Y$_{2}$ZrO$_{5}$ in Pnma, #62 by DFT-r2SCAN → electron polaron coupling constant α 1.97, electron polaron binding energy 153 meV, polaron mass for electrons 1.1 m_0, valence-band Fröhlich constant 2.60, hole polaron binding energy 204 meV, h⁺ polaron eff. mass 2.2 m_0
1T-MoS$_{2}$ by r2SCAN+rVV10 → Mo–S nearest-neighbor distance 2.42 Å
GdOBr in P4/nmm, at 600 K by r2SCAN+rVV10 → median speed of the phonons responsible for heat conduction along the easiest heat-flow direction 2.1 km s⁻¹, median lifetime of heat-carrying phonons along the direction of highest thermal conductivity 3.8 ps
HP2-SiS2 in P21/c, at 300 K by DFT-r2SCAN → phonon frequency at which cumulative κ$_{lat}$ reaches 50% of the total 45 cm-1, phonon frequency at which cumulative κ$_{lat}$ reaches 90% of the total 167 cm-1